First-principles data

Within transition-state theory on optB88-vdW//r2SCAN+rVV10, the reaction O-H* + BuCCH → O-(BuCCH·H)* (BuCCH = 1-hexyne) on amorphous SiO2 with 4.1 OH per nm² (1.45 nm² cell, gas at 10 Pa) (remark: r2SCAN+rVV10 missed its lab check on sticking probabilities; one patch of a glass that a learned potential made; the slab has a lower form) is found to have a log10 of the site-normalized net reaction rate in s⁻¹ at 150 °C, with competing channels neglected of -4.6, a log10 of the site-normalized net reaction rate in s⁻¹ at 250 °C, with competing channels neglected of -3.9, a log10 of the site-normalized net reaction rate in s⁻¹ at 350 °C, with competing channels neglected of -3.5 and a log10 of the site-normalized net reaction rate in s⁻¹ at 450 °C, with competing channels neglected of -3.3.

Within transition-state theory on optB88-vdW//r2SCAN+rVV10, the reaction C2H3O2* + H2 → AcOH + H* at a full inhibitor layer of acetic acid (bound by AcOH + NH2* → C2H3O2* + NH3; 4.3 per nm²) on amorphous Si3N4 with 4.3 NH2 and 4.3 NH per nm² (1.16 nm² cell, gas at 10 Pa) (remark: r2SCAN+rVV10 missed its lab check on layers' densities and losses; its edge-sharing tetrahedra may be unusually reactive; one patch of a glass that a learned potential made; the loss may only thin the layer; the slab has a lower form) is found to have a log10 of the site-normalized net reaction rate in s⁻¹ at 150 °C, with competing channels neglected of -22.0, a log10 of the site-normalized net reaction rate in s⁻¹ at 250 °C, with competing channels neglected of -17.5, a log10 of the site-normalized net reaction rate in s⁻¹ at 350 °C, with competing channels neglected of -14.4 and a log10 of the site-normalized net reaction rate in s⁻¹ at 450 °C, with competing channels neglected of -12.2.

The reaction O-H* + HfCp2Cl2 → O-Hf(C5H5)2Cl* + HCl (HfCp2Cl2 = dichlorobis(cyclopentadienyl)hafnium) on non-crystalline Ta2O5 with 4.7 surface OH groups per square nanometer (1.27 nm² cell, gas at 10 Pa) was studied in transition-state theory on HSE06-D3(BJ)//r2SCAN+rVV10 (remark: r2SCAN+rVV10 missed its lab check on sticking probabilities; one patch of a glass that a learned potential made; the slab has a lower form; with estimated vibrations), where its log10 of the site-normalized net reaction rate in s⁻¹ at 150 °C, with competing channels neglected equals 2.7, its log10 of the site-normalized net reaction rate in s⁻¹ at 250 °C, with competing channels neglected equals 3.9, its log10 of the site-normalized net reaction rate in s⁻¹ at 350 °C, with competing channels neglected equals 3.9 and its log10 of the site-normalized net reaction rate in s⁻¹ at 450 °C, with competing channels neglected equals 3.4.

Within transition-state theory on r2SCAN+rVV10, the reaction HfCp(NMe2)3 → Hf(C5H5)(NMe2)2* + NMe2* (HfCp(NMe2)3 = (cyclopentadienyl)tris(dimethylamido)hafnium) at a full inhibitor layer of ethanol (bound by EtOH → C2H5O* + ½ H2; 6.7 per nm²), less one molecule per cell, on bare (110) face of tungsten (1.48 nm² cell, gas at 10 Pa) (remark: not checked against measurements; a higher saddle may lie on the way; a product has no bond to the surface, and might desorb; an unconfirmed saddle; the product can fall back, so it assumes a further step that takes 1 s; the reference layer relaxed to a lower form; with estimated vibrations) is found to have a log10 of the site-normalized net reaction rate in s⁻¹ at 150 °C, with competing channels neglected of -37.3, a log10 of the site-normalized net reaction rate in s⁻¹ at 250 °C, with competing channels neglected of -31.6 and a log10 of the site-normalized net reaction rate in s⁻¹ at 350 °C, with competing channels neglected of -28.6.

Within transition-state theory on rev-vdW-DF2//r2SCAN+rVV10, the reaction O-[C3H9Si]* + AlMe2(OiPr) → O-AlMe(OiPr)* + [C3H9Si]Me (AlMe2(OiPr) = isopropoxodimethylaluminium) at a full inhibitor layer of (dimethylamino)trimethylsilane (bound by SiMe3(NMe2) + H* → SiC3H9* + C2H7N; 2.7 per nm²), less one molecule per cell, on non-crystalline Al2O3 with 7.2 surface OH groups per square nanometer (1.11 nm² cell, gas at 10 Pa) (remark: not checked against measurements; a higher saddle may lie on the way; one patch of a glass that a learned potential made; the slab has a lower form; with estimated vibrations) is found to have a log10 of the site-normalized net reaction rate in s⁻¹ at 150 °C, with competing channels neglected of -10.8, a log10 of the site-normalized net reaction rate in s⁻¹ at 250 °C, with competing channels neglected of -6.3 and a log10 of the site-normalized net reaction rate in s⁻¹ at 350 °C, with competing channels neglected of -3.6.

The reaction [C8H17S]* + HfCp(NMe2)3 → NMe2* + [C8H17S]Hf(C5H5)(NMe2)2 (HfCp(NMe2)3 = (cyclopentadienyl)tris(dimethylamido)hafnium) at a full inhibitor layer of 1-octanethiol (bound by OctSH → C8H17S* + ½ H2; 6.1 per nm²) on bare (111) face of copper (1.48 nm² cell, gas at 10 Pa) was studied in transition-state theory on optB88-vdW//r2SCAN+rVV10 (remark: not checked against measurements; a surface atom is drawn up, over an unknown barrier; an inhibitor lifts off the surface, over an unknown barrier; from a constrained structure, not a true saddle; the final products' energy is unknown; with estimated vibrations), where its log10 of the site-normalized net reaction rate in s⁻¹ at 150 °C, with competing channels neglected equals -48.6, its log10 of the site-normalized net reaction rate in s⁻¹ at 250 °C, with competing channels neglected equals -39.8 and its log10 of the site-normalized net reaction rate in s⁻¹ at 350 °C, with competing channels neglected equals -33.8.

The reaction Ru(chd)(CO)3 → Ru(chd)(CO)2* + CO* (Ru(chd)(CO)3 = tricarbonyl(1,3-cyclohexadiene)ruthenium) at a full inhibitor layer of 3-hexyne (bound by hexyne → C6H9* + ½ H2; 3.2 per nm²), less one molecule per cell, on bare Ru(0001) (1.57 nm² cell, gas at 10 Pa) was studied in transition-state theory on r2SCAN+rVV10 (remark: not checked against measurements; from a constrained structure, not a true saddle; other bonds change too; the inhibitors move aside, over an unknown barrier; the rate leaves out the wait in a deeper state, so may be far too fast; the top may be a constrained point on the way into the layer; with estimated vibrations), where its log10 of the site-normalized net reaction rate in s⁻¹ at 150 °C, with competing channels neglected equals -1.3, its log10 of the site-normalized net reaction rate in s⁻¹ at 250 °C, with competing channels neglected equals -1.8 and its log10 of the site-normalized net reaction rate in s⁻¹ at 350 °C, with competing channels neglected equals -2.0.

Within transition-state theory on r2SCAN+rVV10, the reaction SiMe2(NMe2)2 → SiMe2(NMe2)* + NMe2* (SiMe2(NMe2)2 = bis(dimethylamino)dimethylsilane) on amorphous MoO3 with 4.1 OH per nm² (a model of molybdenum's native oxide) (1.46 nm² cell, gas at 10 Pa) (remark: this method missed its lab check on sticking probabilities; a structure isn't fully relaxed; an electron probably moves on adsorption; one patch of a glass that a learned potential made; the adsorbed molecule is an ion; the product can fall back, so it assumes a further step that takes 1 s; with estimated vibrations) is found to have a log10 of the site-normalized net reaction rate in s⁻¹ at 150 °C, with competing channels neglected of -3.2, a log10 of the site-normalized net reaction rate in s⁻¹ at 250 °C, with competing channels neglected of -2.9, a log10 of the site-normalized net reaction rate in s⁻¹ at 350 °C, with competing channels neglected of -3.7 and a log10 of the site-normalized net reaction rate in s⁻¹ at 450 °C, with competing channels neglected of -5.2.